First-principles data

- Ga₄Sb₃PS₄ (Cm, no. 8): DFT (LDA) mean electron effective mass 0.38 m_e
- Au₄Al₄TeSe₇ (Pm, no. 6): DFT-r2SCAN mean electron effective mass 0.40 m_e
- MgCdZn₄O₆ (P3, no. 143): DFT-r2SCAN mean electron effective mass 0.21 m_e
- Pb₂HfSe₄ (I4/mmm, no. 139): DFT-r2SCAN (remark: doubtful) mean electron effective mass 0.25 m_e
- ZrSnSi₂O₈ (I4̄, no. 82), (001) in-plane biaxial strain of -1.5%: DFT (LDA) mean electron effective mass 0.50 m_e
- BaSi₇P₁₀ (P1, no. 1): SCAN mean electron effective mass 0.34 m_e
- ordered MgS₀.₆Se₀.₄ (Cm, no. 8): DFT-r2SCAN mean electron effective mass 0.25 m_e
- Na₄BaAs₂ (R3̄m, no. 166), (101̄0) in-plane biaxial strain of +3%: DFT-PBEsol mean electron effective mass 0.06 m_e
- Si (C2/m, no. 12), +3.6% (010) biaxial strain, out-of-plane dimension fixed: WC mean electron effective mass 0.27 m_e; vs measured: unstrained Si (phase not stated): electron mass 0.19 m_e (lowest value of the anisotropic mass)
- AgBC₄N₄ (P4̄3m, no. 215): rMGGAC mean electron effective mass 2.51 m_e
- SNF3 (Pnma), at 4 GPa: r2SCAN+D3(BJ) mean electron effective mass 0.76 m_e
- Ga2SeS (P2/m), +0.5% uniaxial strain along [010]: DFT-PBEsol mean electron effective mass 0.35 m_e
- tetragonal BaWO₄: DFT-r2SCAN (remark: doubtful) mean electron effective mass 1.72 m_e
- Cs2LiRhF6 (P-3m1), +2% uniaxial strain along [11-20]: WC (remark: doubtful) mean electron effective mass 7.36 m_e
- C₆H₆Te₆ (P2₁/c, no. 14): r2SCAN+D3(BJ) (remark: doubtful) mean electron effective mass 2.07 m_e
- CBrAs (R3m), -1.5% biaxial strain in the (0001) plane, other dimensions held: HSE06+D3 mean electron effective mass 1.13 m_e